Calculated properties

## tetragonal Sc4Rh5In (space group P4/mmm), neutral vacancy on the Rh sublattice (V_Rh) (next to 6 Rh and 8 Sc), 40-atom cell, chemical potentials of the pure elements
SevenNet-l3i5 (machine-learned potential) results
formation energy: 2.2 eV

## triclinic Ca2Zn2As3 (space group P-1), neutral vacancy on the Ca sublattice (V_Ca) (10-fold site), 28-atom cell, chemical potentials of the pure elements
r²SCAN results
formation energy: 4.1 eV

## hexagonal SrAs (space group P-6m2), neutral He interstitial defect (He_i), 32-atom host supercell, As-rich regime
r²SCAN results
formation energy: 0.4 eV

## tetragonal Ba2MgCu3As4 (space group P-4m2), neutral vacancy on the Cu sublattice (V_Cu) (4-fold site), 30-atom cell, chemical potentials of the pure elements
HSE06 results
remark: doubtful: it includes the strain energy of another functional's geometry
formation energy: 1.0 eV

## cubic CuSnBi (space group F-43m), neutral Bi-on-Sn antisite (Bi_Sn), 24-atom cell, chemical potentials of the pure elements
GGA-PBEsol results
formation energy: 0.2 eV

## monoclinic InGaAlP3 (space group Pm), neutral In-on-Al antisite (In_Al) (site 2 of 2), 24-atom cell, chemical potentials of the pure elements
r²SCAN results
formation energy: 0.8 eV

## Ba2Ir2SnSi (space group P4mm), neutral Ba vacancy (next to 4 Ir and 4 Sn), 24-atom cell, from the pure elements
GGA-PBEsol results
formation energy: 1.5 eV

## Ti2WIn (space group P4/mmm), neutral Ti-on-In antisite, 32-atom cell, from the pure elements
HSE06 results
remark: doubtful: it includes the strain energy of another functional's geometry
formation energy: 1.2 eV